Simulation summary

With r²SCAN, we obtain for Sc3RhIr2 (P-3m1) a scandium 3d density of states at the Fermi energy per eV per scandium atom of 0.12, a rhodium 4d density of states at the Fermi energy per eV per rhodium atom of 0.43 and an iridium 5d density of states at the Fermi energy per eV per iridium atom of 0.23.

Calculations on C12H9FN2O (Cc) with r2SCAN+rVV10 yield an average C Bader charge of 0.28 e, an average H Bader charge of 0.14 e, an average O Bader charge of -1.23 e, an average N Bader charge of -1.33 e and an average F Bader charge of -0.70 e.